First-principles data

Formula  Space group  Theory  Remark  Result
(10-1) Lu7Y8WO20(O2)6 surface  #1  DFT (r2SCAN)  may be polar  surface energy 0.97 J/m2
ScCu4P2  #136  DFT (r2SCAN)  -  magnetic moment 0.00 μB/atom
thortveitite-type Zn2V2O7  -  r²SCAN+rVV10  -  density 4.36 g/cm³; energy above competing phases 14 meV/atom; cohesive energy 5.27 eV/atom
(021) ErSiH surface  #63  DFT (r2SCAN)  -  work function 4.39 eV
(100) Sc2AgSi2 surface  #127  DFT (r2SCAN)  -  work function 3.27 eV
Pb2Mn3O8  #166  r²SCAN+rVV10  -  magnetic moment 0.00 μB/atom
Y2Mo3Si4  #14  DFT-LDA  -  formation energy -0.75 eV/atom
Mg3MnO4  Cmmm  r²SCAN+U  -  shear modulus 112 GPa; Young's modulus 274 GPa